Computed values

AlB3P4 (space group Pmm2, #25), under 1.5 GPa pressure by GFN1-xTB (tight binding) -> calculated Eg 0.0 eV
W5Ta (space group Cmmm) by PBEsol -> heat of formation 0.0 eV atom⁻¹
GaSb, (110) plane strained biaxially by +1.5%, remaining dimensions unchanged by PBEsol -> lowest optical phonon frequency at Γ (imaginary shown as negative) 217.0 1/cm
wurtzite BP, +3% uniaxial deformation along [11-20] by PBE -> lowest optical phonon frequency at Γ (imaginary shown as negative) 212.3 1/cm
Ga3B3N4P2 (space group P3m1, #156) by vdW-DF-cx -> electronic density of states near the Fermi level (within about 0.4 eV) 0.231 states/eV per atom
InTe, two-dimensional crystal, with the lattice vectors of InSe by PBEsol -> average nearest-neighbour interatomic distance 2.757 Å, vertical distance between the top and bottom atoms 5.835 Å, avg. NN distance at the Te site (3 neighbors) 2.772 Å
MgCdB2C2 (space group Pmm2, #25) by PET-OMat-S (machine-learned potential) (remark: doubtful: it relaxed to a cell whose proportions differ from the given one's by over 8%) -> lowest optical phonon frequency at Γ (imaginary shown as negative) -125.8 1/cm
TiSiC2 (space group P3m1, #156), +4.5% uniaxial deformation along [1-100] by r2SCAN -> calculated Eg^dir 1.420 eV
MgCdPb2O4 (space group I4mm, #107), (001) plane strained biaxially by +1.6%, remaining dimensions unchanged by r²SCAN+rVV10 -> calculated Eg 0.5 eV
ordered Hf0.5Zr0.5O2 (space group P-4m2, #115) by PBE (remark: doubtful: it includes the strain energy of another functional's geometry) -> heat of formation -3.5 eV atom⁻¹
K2BiSbF12 (space group Cmmm, #65) by PBEsol -> calculated Eg^dir 3.161 eV
ReRhPdSn (space group F-43m, #216), under 15 GPa pressure by WC -> electronic density of states near the Fermi level (within about 0.2 eV) 1.067 states/eV per atom, ⟨vF⟩ 2.597 10⁵ m/s
In3Sb2As (space group C222_1, #20) by PBEsol (remark: doubtful: it includes the strain energy of another functional's geometry) -> heat of formation -0.1 eV atom⁻¹
In2AlSb3 (space group C222, #21) by PET-OMat-S (machine-learned potential) -> heat of formation -0.1 eV atom⁻¹
Hf2ZrMoN4 (space group Pmm2, #25) by r2SCAN (remark: doubtful: it includes the strain energy of another functional's geometry) -> heat of formation -1.6 eV atom⁻¹
BaCaZr2O6 (space group Amm2, #38) by SevenNet-0 (machine-learned potential) -> relative energy E_rel vs. the P4/mmm (form 1) polymorph -23.96 meV atom⁻¹
LaOBiTe2 (space group P4/nmm, #129) by LDA -> directionally averaged hole effective mass (harmonic mean) 0.617 m_e
RbAu3S2 (space group C2/m, #12) by PBE+D3(BJ) (remark: doubtful: it includes the strain energy of another functional's geometry) -> heat of formation -0.3 eV atom⁻¹
Sc2InGa2N5 (space group R-3m) by LAK -> directionally averaged hole effective mass (harmonic mean) 0.747 m_e
NaTaSO2 (space group P4/mmm), -1% biaxial strain in the (110) plane by MACE-MPA-0+D3(BJ) (machine-learned potential) -> E_strained − E_unstrained 2.459 meV atom⁻¹, mean in-plane normal stress in the tension-positive convention -2.592 GPa
MgZrRuSn (space group F-43m, #216) by PBEsol -> electronic density of states near the Fermi level (within about 0.2 eV) 0.453 states/eV per atom, ⟨vF⟩ 3.384 10⁵ m/s
Sn6SiO8 (space group P6_3mc, #186) by mBJ -> calculated Eg 2.2 eV
ZrTaSiN (space group R3m, #160) by PET-OMat-S (machine-learned potential) (remark: doubtful: it relaxed to a cell whose proportions differ from the given one's by over 8%) -> mean atomic volume 15 Å^3/atom
In5Sn (space group R32, #155), biaxial ε∥ = -1%, (0001) plane by PBEsol (remark: doubtful: the k-mesh, or the interpolation on it, may be too coarse) -> electronic density of states near the Fermi level (within about 0.2 eV) 0.506 states/eV per atom
BN (space group F-43m, #216) by PBE+D3 -> calculated Eg 4.5 eV; vs experimental value: band gap = 6.1 eV (cubic)
Si2GeO6 (space group C222, #21), biaxial ε∥ = +2.4%, (100) plane by rigid-ion Morse (force field) -> mean atomic volume 15 Å^3/atom
In2Ga3AlN6 (space group P3m1) by r2SCAN -> mean atomic volume 13 Å^3/atom
W3MoS2Te6 (space group Pm, #6) by vdW-DF-cx -> electronic density of states near the Fermi level (within about 0.4 eV) 0.305 states/eV per atom
CoNiGeSi (space group P2_1, #4), biaxial ε∥ = -0.8%, (001) plane by PBE -> maximum first-shell bond length around nickel 2.925 Å, out-of-plane strain ε⊥ for the (001) orientation 0.913 %
Ga3Al3NP5 (space group Cm) by GFN1-xTB (tight binding) -> incompressibility 71 GPa
IrCo2 (space group P3m1), +0.5% uniaxial strain along [1-100] by MACE-MPA-0 (machine-learned potential) -> E_strained − E_unstrained 0.384 meV atom⁻¹, uniaxial stress (tension positive) 1.973 GPa
ordered Hf0.75Zr0.25O2 (space group P-42m, #111), biaxial ε∥ = -3.6%, (001) plane by PET-MAD-S 1.6+D3(BJ) (machine-learned potential) (remark: without LO-TO splitting) -> highest Γ-point phonon frequency 792 1/cm